Simulation summary

Cl2 O2 Pb2 Zn1 (space group C2/m, monoclinic)
functional: HSE06, on the structure from r²SCAN+rVV10, of the electrons alone, at long wavelengths
index of refraction calculated with HSE06: 2.128
HSE06 birefringence: 0.085